Computed values

When an isolated neutral Mg–La atom pair (lowest electronic state found, relative to the separated-atom limit) is calculated with scalar-relativistic MP2 (remark: not checked against measurements), the potential energy of interaction with the atoms 1.2 Å apart is 64.70 eV, the potential energy of interaction with the atoms 1.3 Å apart is 46.97 eV, the potential energy of interaction with the atoms 1.4 Å apart is 33.71 eV, the potential energy of interaction with the atoms 1.5 Å apart is 24.16 eV, the potential energy of interaction with the atoms 1.6 Å apart is 17.19 eV and the potential energy of interaction with the atoms 1.8 Å apart is 8.986 eV.
When an isolated neutral Sn–Pb atom pair (lowest electronic state found, relative to the separated-atom limit) is calculated with scalar-relativistic r2SCAN (remark: not checked against measurements), the potential energy of interaction with the atoms 0.9 Å apart is 560.9 eV, the potential energy of interaction with the atoms 1 Å apart is 356.7 eV and the potential energy of interaction with the atoms 1.1 Å apart is 227.3 eV.
We ran scalar-relativistic ωB97M-V on an isolated neutral Al–Br atom pair (lowest electronic state found, relative to the separated-atom limit) (remark: not checked against measurements) and found that its potential energy of interaction with the atoms 1.8 Å apart is -1.795 eV and its potential energy of interaction with the atoms 2 Å apart is -3.916 eV.
We ran scalar-relativistic PBE0 on an isolated neutral B–W atom pair (lowest electronic state found, relative to the separated-atom limit) (remark: not checked against measurements) and found that its potential energy of interaction with the atoms 0.45 Å apart is 791.4 eV, its potential energy of interaction with the atoms 0.5 Å apart is 576.4 eV and its potential energy of interaction with the atoms 0.6 Å apart is 323.1 eV.
We ran scalar-relativistic ωB97M-V on an isolated pair of neutral Al and I atoms (lowest electronic state found, relative to the separate atoms) (remark: not checked against measurements) and found that its potential energy of interaction with the atoms 2 Å apart is -1.385 eV and its potential energy of interaction with the atoms 2.2 Å apart is -3.190 eV.
We ran scalar-relativistic LDA on an isolated neutral Ga–I atom pair (lowest electronic state found, relative to the separated-atom limit) (remark: not checked against measurements) and found that its potential energy of interaction with the atoms 0.7 Å apart is 778.4 eV, its potential energy of interaction with the atoms 0.8 Å apart is 472.0 eV, its potential energy of interaction with the atoms 0.9 Å apart is 286.7 eV, its potential energy of interaction with the atoms 1 Å apart is 176.9 eV, its potential energy of interaction with the atoms 1.1 Å apart is 111.9 eV and its potential energy of interaction with the atoms 1.2 Å apart is 72.13 eV.
We ran scalar-relativistic LDA on an isolated neutral Be–Na atom pair (lowest electronic state found, relative to the separated-atom limit) (remark: not checked against measurements) and found that its potential energy of interaction with the atoms 2 Å apart is 0.630 eV, its potential energy of interaction with the atoms 2.2 Å apart is 0.012 eV, its potential energy of interaction with the atoms 2.4 Å apart is -0.318 eV and its potential energy of interaction with the atoms 2.6 Å apart is -0.466 eV.
We ran scalar-relativistic CCSD(T) on an isolated neutral N–La atom pair (lowest electronic state found, relative to the separated-atom limit) (remark: not checked against measurements) and found that its potential energy of interaction with the atoms 0.5 Å apart is 779.7 eV, its potential energy of interaction with the atoms 0.6 Å apart is 443.6 eV, its potential energy of interaction with the atoms 0.7 Å apart is 269.3 eV, its potential energy of interaction with the atoms 0.8 Å apart is 168.0 eV, its potential energy of interaction with the atoms 0.9 Å apart is 102.5 eV and its potential energy of interaction with the atoms 1 Å apart is 59.62 eV.
When an isolated neutral Ga–Kr atom pair (lowest electronic state found, relative to the separated-atom limit) is calculated with scalar-relativistic Hartree-Fock (remark: not checked against measurements), the potential energy of interaction with the atoms 3.25 Å apart is 0.141 eV.
When an isolated neutral N–O atom pair (lowest electronic state found, relative to the separated-atom limit) is calculated with scalar-relativistic r2SCAN (remark: not checked against measurements), the potential energy of interaction with the atoms 0.6 Å apart is 68.46 eV, the potential energy of interaction with the atoms 0.7 Å apart is 29.29 eV, the potential energy of interaction with the atoms 0.8 Å apart is 9.481 eV, the potential energy of interaction with the atoms 0.9 Å apart is -0.490 eV and the potential energy of interaction with the atoms 1 Å apart is -4.960 eV.
We ran scalar-relativistic PBE0 on an isolated neutral Mn–Pd atom pair (lowest electronic state found, relative to the separated-atom limit) (remark: not checked against measurements) and found that its potential energy of interaction with the atoms 2 Å apart is -1.076 eV.
We ran scalar-relativistic MP2 on an isolated neutral Br–Bi atom pair (lowest electronic state found, relative to the separated-atom limit) (remark: not checked against measurements) and found that its potential energy of interaction with the atoms 0.5 Å apart is 3462.0 eV, its potential energy of interaction with the atoms 0.6 Å apart is 1882.3 eV, its potential energy of interaction with the atoms 0.7 Å apart is 1105.8 eV, its potential energy of interaction with the atoms 0.8 Å apart is 674.4 eV, its potential energy of interaction with the atoms 0.9 Å apart is 417.9 eV and its potential energy of interaction with the atoms 1 Å apart is 264.4 eV.
We ran scalar-relativistic LDA on an isolated neutral Hf–Pt atom pair (lowest electronic state found, relative to the separated-atom limit) (remark: not checked against measurements; lacks spin-orbit coupling, which matters here) and found that its potential energy of interaction with the atoms 1.1 Å apart is 167.2 eV, its potential energy of interaction with the atoms 1.2 Å apart is 100.6 eV, its potential energy of interaction with the atoms 1.3 Å apart is 59.59 eV, its potential energy of interaction with the atoms 1.4 Å apart is 33.96 eV, its potential energy of interaction with the atoms 1.5 Å apart is 17.70 eV and its potential energy of interaction with the atoms 1.6 Å apart is 7.477 eV.
When an isolated pair of neutral Be and Nb atoms (lowest electronic state found, relative to the separate atoms) is calculated with scalar-relativistic LDA (remark: not checked against measurements), the potential energy of interaction with the atoms 0.1 Å apart is 11185.4 eV, the potential energy of interaction with the atoms 0.125 Å apart is 7709.1 eV, the potential energy of interaction with the atoms 0.15 Å apart is 5569.1 eV, the potential energy of interaction with the atoms 0.2 Å apart is 3241.4 eV, the potential energy of interaction with the atoms 0.25 Å apart is 2101.6 eV and the potential energy of interaction with the atoms 0.3 Å apart is 1439.9 eV.
When an isolated neutral Mo–Xe atom pair (lowest electronic state found, relative to the separated-atom limit) is calculated with scalar-relativistic MP2 (remark: not checked against measurements), the potential energy of interaction with the atoms 0.8 Å apart is 651.8 eV, the potential energy of interaction with the atoms 0.9 Å apart is 418.5 eV, the potential energy of interaction with the atoms 1 Å apart is 277.9 eV, the potential energy of interaction with the atoms 1.1 Å apart is 186.9 eV, the potential energy of interaction with the atoms 1.2 Å apart is 126.4 eV and the potential energy of interaction with the atoms 1.3 Å apart is 86.83 eV.
When an isolated pair of neutral Na and K atoms (lowest electronic state found, relative to the separate atoms) is calculated with scalar-relativistic PBE0 (remark: not checked against measurements), the potential energy of interaction with the atoms 0.125 Å apart is 10546.7 eV, the potential energy of interaction with the atoms 0.15 Å apart is 7728.0 eV, the potential energy of interaction with the atoms 0.2 Å apart is 4488.3 eV, the potential energy of interaction with the atoms 0.25 Å apart is 2817.0 eV, the potential energy of interaction with the atoms 0.3 Å apart is 1892.4 eV and the potential energy of interaction with the atoms 0.35 Å apart is 1349.1 eV.